| Formula | Space group | Functional | Remark | Energy of mixing from ZnAl2O4 and MgAl2O4 in the Fd-3m structure [meV/atom] |
|---|---|---|---|---|
| MgZnAl4O8 | #216 | WC | doubtful: it includes the strain energy of another functional's geometry | -1.738 |